DFT results

The (001) surface plane of TiGe2O6 (C2, #5) (11.6 Å film) was studied in PBEsol+U, where its ionization energy equals 8.3 eV.